Formula & Case & Theory & Remark & Result \\
\hline
AlHF$_2$ adsorbed on the Pt (111) facet & - & rev-vdW-DF2 & this method missed its lab check & adsorption energy, with more negative values meaning stronger binding -0.90 eV; E$_{form}$ (ref. Al(s), HF(g), H$_2$(g)) -3.11 eV \\
TMCS on bare Au(111) & molecular adsorption, coverage 0.86 nm⁻² & r²SCAN+rVV10 & this method missed its lab check; the real surface's reconstruction is left out & E$_{ad}$ (negative values indicate attraction to the surface) -0.59 eV \\
WF$_6$ adsorbate on a tetragonal WSi$_2$(112) slab with Si termination and a pre-existing Si adlayer of 14.5 atoms/nm² & surface cell area 1.24 nm² & optB88-vdW//rev-vdW-DF2 & the same calculation in rev-vdW-DF2 missed its lab check on clean surfaces; an adsorbed state may be short-lived; the search may have missed a lower arrangement of the layer & adsorption energy, with more negative values meaning stronger binding -0.58 eV \\
SiH$_2$Cl$_2$ adsorbed on Co/Si-terminated CoSi(100) precovered with 3.2 Me-amd per nm² & 1.56 nm² cell, Me-amd: N,N'-dimethylacetamidinate & rev-vdW-DF2 & this method missed its lab check on clean surfaces; it may split as it lands; the layer has a lower arrangement that the search missed & adsorption energy, with more negative values meaning stronger binding -0.44 eV \\
SiH$_4$ adsorbate on Si-terminated Mo$_3$Si(110) bearing 5.9 I atoms nm⁻² & surface cell area 1.35 nm² & RPBE//rev-vdW-DF2 & the same calculation in rev-vdW-DF2 missed its lab check on clean surfaces & adsorption energy, with more negative values meaning stronger binding 0.08 eV \\
SF$_4$ adsorbate on a bare m-HfO$_2$(-111) slab & molecular adsorption, coverage 0.76 nm⁻² & RPBE-D3//r²SCAN+rVV10 & not checked against measurements; at best metastable, as a reacted form is lower in r2SCAN+rVV10 & E$_{ad}$ (negative values indicate attraction to the surface) -0.53 eV \\
CF$_2$ adsorbed on the clean Ru(10-10) surface & molecular adsorption, coverage 1.09 nm⁻² & vdW-DF2 & the same calculation in r2SCAN+rVV10 missed its lab check; at best metastable, as a reacted form is lower in r2SCAN+rVV10 & E$_{ad}$ (negative values indicate attraction to the surface) -2.14 eV \\
SiH$_2$I$_2$ adsorbed on a bare GaAs(110) slab & molecular adsorption, coverage 0.74 nm⁻² & ωB97M-V//r²SCAN+rVV10 & the same calculation in r2SCAN+rVV10 missed its lab check; at best metastable, as a reacted form is lower in r2SCAN+rVV10 & E$_{ad}$ (negative values indicate attraction to the surface) -0.96 eV \\
SiH3Cl adsorbed on Si-terminated NbSi2(10-12) precovered with 13.7 Si per nm² & 1.53 nm² cell & optB88-vdW//rev-vdW-DF2 & the same calculation in rev-vdW-DF2 missed its lab check on clean surfaces; the layer has a lower arrangement that the search missed & adsorption energy, with more negative values meaning stronger binding -0.47 eV \\
SiH$_2$Cl$_2$/Ge(111):Cl, with each top-layer Ge bonded to a single Cl & molecular adsorption, coverage 0.80 nm⁻² & HSE06-D3//r²SCAN+rVV10 & not checked against measurements & E$_{ad}$ (negative values indicate attraction to the surface) -0.30 eV \\
N$_2$ adsorbed on GaN(0001) with OH on 3/4 of the top Ga atoms and H$_2$O on the remaining 1/4 & molecular adsorption, coverage 0.95 nm⁻² & r²SCAN+rVV10 & not checked against measurements; the slab has an unscreened polarization field; the surface is metastable, as it has a lower form & E$_{ad}$ (negative values indicate attraction to the surface) -0.13 eV \\
CoCp2 adsorbed on hydroxylated wurtzite ZnO(0001), with 5.6 bridging OH per nm² & molecular adsorption, coverage 0.92 nm⁻² & RPBE-D3//r²SCAN+rVV10 & not checked against measurements; the slab has an unscreened polarization field; at best metastable, as a reacted form is lower in r2SCAN+rVV10 & E$_{ad}$ (negative values indicate attraction to the surface) -0.81 eV \\